Computed values

compound; space group; case; method; remark; result; observed
CdZn3O4; P3m1; (11-20) surface, 8.4 Å film; RPBE+D3; doubtful: it includes the strain energy of another functional's geometry; specific surface energy 1.16 J m⁻²; -
AgZn2InSe4; P1; substitutional Cd on the In site, sublattice concentration 1/4; DFT-PBE; -; "a-axis lattice constant 4.128 Å; cell parameter along the b axis 7.287 Å; c 7.325 Å; mean dopant–neighbour distance over the 4 closest atoms 2.652 Å; ΔV_atom/V_atom -0.506 %"; -
ScInAl2N4; P3m1; -; DFT-r2SCAN; -; "a-axis lattice constant 3.310 Å; c 10.69 Å"; -
SnSi5C6; P3m1; neutral C antisite on the Si site (site 4 of 5), 36-atom supercell, referenced to the pure elements; SevenNet-l3i5 (machine-learned potential); -; defect formation enthalpy ΔHf 3.81 eV; -
SnSi9; Cm; neutral Si monovacancy (site 5 of 9), 30-atom host supercell; HSEsol; doubtful: the moment doesn't fit the electron count, so bands are partly filled on this k-mesh; "theoretical electronic gap between occupied and empty levels 0.000 eV; total spin magnetic moment of the cell 1 μB; largest single-site spin moment (m_max) 0.108 μB"; -
CrSiTe3; -; substitutional Fe on the Cr site in a sheet, sublattice concentration 1/6; DFT-r2SCAN; -; ionization potential (IP) 5.22 eV; -
WMoSe2Te2; -; 2D form; DFT-PBEsol; doubtful; EA 4.21 eV; -
willemite-II Si3N4; -; neutral N monovacancy, 28-atom host supercell; DFT-PBE; -; "average outward displacement of the defect's nearest neighbors -0.053 Å; largest host-atom relaxation distance 0.078 Å"; -
LaRu3B2; P6/mmm; -; DFT-PBE; -; density of states N(E) averaged over approximately EF ± 0.4 eV 0.731 states/eV per atom; -
W2MoReSe8; Pmm2; As substituting for Se (site 1 of 4), 1 in 16; r2SCAN+D3(BJ); -; "a-axis lattice constant 3.318 Å; cell parameter along the b axis 12.73 Å; c 5.721 Å; mean dopant–neighbour distance over the 3 closest atoms 2.540 Å; ΔV_atom/V_atom -1.559 %"; -
RbKSn2O3; R-3m; neutral O monovacancy, biaxially strained by +1% in the (0001) plane (ordered-cell indices), supercell of 28 atoms, chemical potentials of the pure elements; MACE-MPA-0 (machine-learned potential); -; defect formation enthalpy ΔHf 3.91 eV; -
ZrTiVN3; P-3m1; -; DFT-PBE; -; "a-axis lattice constant 3.070 Å; c 14.92 Å"; -
Ga3PAs2(100) surface; Imm2; 5.9 Å thick; DFT-PBEsol; -; theoretical band gap Eg 0.19 eV; -
YAlO3; R-3c; -; DFT-r2SCAN; doubtful: it includes the strain energy of another functional's geometry; formation enthalpy -3.62 eV/atom; YAlO3 (perovskite, Pnma): formation enthalpy = -1813.4 kJ/mol, or -3.7589 eV/atom (298 K)
quartz-type GeO2(0001) surface; -; 7.7 Å thick; HSEsol; -; EA 5.42 eV; -
NaBiSeTe; R3m; (11-20) surface, 8.7 Å film; DFT-HSE06; -; ionization potential (IP) 5.37 eV; -
Mg3Zn5O8; P3m1; substitutional Y on the Mg site (site 1 of 3), sublattice concentration 1/9; DFT-PBEsol; -; substitution energy E_sub -0.56 eV; -
Ga3PAsSb(100) surface; Imm2; 8.2 Å thick; MACE-MPA-0 (machine-learned potential); -; specific surface energy 0.50 J m⁻²; -
Co4Pt3Pd; Cmmm; -; EAM (force field); -; B0 228 GPa; -
RuNi3(100) surface; Pmmn; 4.1 Å thick; DFT-PBEsol; -; work function 5.26 eV; -
LiSbSe2; P21/m; substitutional Ge on the Sb site, 25% Ge-doped; DFT-HSE06; doubtful: the step to a band edge, which was taken from another method's bands, may not hold here; theoretical electronic gap between occupied and empty levels 0.000 eV; -
ZrTiSi2; Pmc21; neutral Si monovacancy (next to 2 Si, 3 Ti and 4 Zr), 32-atom supercell, referenced to the pure elements; DFT-PBE; -; defect formation enthalpy ΔHf 2.60 eV; -
Mg4GeSnO8; P3m1; substitutional Li on the Mg site (site 2 of 2), sublattice concentration 1/8; DFT (LDA); -; "total spin magnetic moment of the cell 0.999 μB; largest single-site spin moment (m_max) 0.190 μB"; -
SnSb2S2Te2; R3m; 2D form, 2L; DFT (LDA); doubtful; ionization potential (IP) 5.33 eV; -
TaNbCN; P3m1; neutral interstitial C, 36-atom supercell, referenced to the pure elements; DFT-r2SCAN; -; defect formation enthalpy ΔHf 0.84 eV; -
Li2CuO2(010) surface; Immm; 5.6 Å thick; DFT-PBE; -; ionization potential (IP) 3.58 eV; -
InGa3SbP3; R3m; -; DFT-PBE; doubtful: the gap is so narrow that the bands may be inverted; hole eff. mass (directional harmonic avg.) 0.264 mₑ; -
RhCu2(001) surface; I4/mmm; 16.4 Å thick; PW91; doubtful: it includes the strain energy of another functional's geometry; specific surface energy 1.56 J m⁻²; -
NiCu; -; (11-20) film, about 7 Å thick ({110} on the underlying cubic axes), with Ag for the outermost Cu; DFT-r2SCAN; -; magnetic moment per atom 0.24 μ_B/atom; -
InGa2Al3As4P2; P1; -; DFT-r2SCAN; doubtful: it includes the strain energy of another functional's geometry; formation enthalpy -0.53 eV/atom; -
NaLaZrTiO6; P2/m; -; DFT-r2SCAN; doubtful: the cell and its end members may not have kept one structure; alloy formation enthalpy from the Cmmm parent compounds NaLaTi2O6 and NaLaZr2O6 17.60 meV atom⁻¹; -
TaNbWSe2S4; Cm; -; DFT (LDA); doubtful: it includes the strain energy of another functional's geometry; formation enthalpy -1.09 eV/atom; -